Computed values

crystal & space group & system & theory & remark & result \\
\hline
CuS & P63mc & - & PBEsol+DMFT & - & maximum PM-phase persistent d-shell moment 0.027 Bohr magnetons; largest instantaneous d-electron local moment 0.553 Bohr magnetons; quasiparticle mass renormalization 1.040 \\
AgAlSTe & C2, #5 & C2 order & PBEsol+D3(BJ) & doubtful & directional harmonic mean hole mass ⟨1/mh*⟩⁻¹ 0.630 m0 \\